[r2SCAN meta-GGA] Ni3Sn4 in C2/m, (110) surface, 11.6 Å film: N(E) within ~0.2 eV of EF = 0.599 states/eV per atom
[DFT (PBE)] TaW2(1 0 0) surface in Fmmm, No. 69, 6.4 Å film (remark: doubtful: the cell's symmetry or starting geometry may have kept it from a lower structure): N(E) within ~0.2 eV of EF = 1.249 states/eV per atom
[PW91] CoAl5, (001) surface slab, about 13 Å thick ({111} on the underlying cubic axes), with In for the outermost Al: N(E) within ~0.2 eV of EF = 0.563 states/eV per atom
[DFT (PBEsol)] Ta2NbSi6(0 0 1) surface in C222, No. 21, 13.1 Å film: N(E) within ~0.2 eV of EF = 0.652 states/eV per atom
[WC] PtTe(11-20) surface in R-3m, No. 166, 7.9 Å film: N(E) within ~0.2 eV of EF = 0.483 states/eV per atom
[DFT-LDA] Ni4As3Bi(1 0 0) surface in Imm2, No. 44, 3.7 Å film: N(E) within ~0.2 eV of EF = 0.510 states/eV per atom
[DFT (PBEsol)] AgZn2(10-10) surface in P6_3/mmc, No. 194, 4.4 Å film (remark: doubtful): N(E) within ~0.2 eV of EF = 0.342 states/eV per atom
[DFT-LDA] BaSi2, (11-20) film, about 10 Å thick, with La for the outermost Ba: N(E) within ~0.2 eV of EF = 0.457 states/eV per atom